Q: What does HSE06 on r2SCAN geometries give for an O atom (bonded to 3 Ga; 3.37 Å from the defect) at an O vacancy (charge 0; the missing O was bonded to 3 Ga; nearest metals Ga at 1.5 Å, Ga at 1.7 Å, Ga at 2.9 Å, Ga at 3.0 Å and Zn at 3.5 Å) in amorphous Ga-Zn mixed oxide with a molar Ga-to-Zn ratio of 5:1 (remark: such values missed their lab check; a learned potential made the glass)?
A: The ¹⁷O C_Q is -3.39 MHz.

Task: estimate the LAK on r2SCAN geometries result for an O atom (bonded to 1 Ga and 3 Zn; 3.07 Å from the defect) at an O vacancy holding two H (charge +2; as one H on metal and a hydroxyl; the missing O was bonded to 2 Ga and 2 Zn; nearest metals Ga at 1.7 Å, Ga at 2.3 Å, Zn at 2.4 Å, Zn at 2.5 Å and Ga at 3.5 Å) in amorphous Ga-Zn mixed oxide with a molar Ga-to-Zn ratio of 2:1 (remark: such values missed their lab check; a learned potential made the glass).
Answer: ¹⁷O C_Q -1.81 MHz

Task: estimate the HSE06 on r2SCAN geometries result for an O atom (bonded to 1 In and 2 Ga; to 2 In and 2 Ga without the defect; 3.75 Å from the defect) at an O vacancy holding one H (charge +1; as H on metal; the missing O was bonded to 1 In and 2 Ga; nearest metals Ga at 1.8 Å, In at 2.3 Å, Ga at 3.0 Å, Ga at 3.6 Å and Ga at 3.7 Å) in amorphous In-Ga mixed oxide with a molar In-to-Ga ratio of 1:5 (remark: such values missed their lab check; a learned potential made the glass; includes a lasting rearrangement of the glass).
Answer: ¹⁷O C_Q 5.00 MHz